We ran r2SCAN on hexagonal BBeSc (P6_3/mmc) and found that its shear modulus is 107.9 GPa and its Young's modulus is 255 GPa.

We ran r2SCAN on monoclinic LaLiP2Sn (P2_1/m) and found that its net moment is 0.00 μB per atom.

When trigonal Cl6Cs2LiRh (P-3m1) is calculated with r²SCAN+rVV10, the energy of formation is -1.82 eV per atom.

We ran HSEsol on orthorhombic AsBaO4Tl (P2_12_12_1) and found that its energy of formation is -1.92 eV per atom.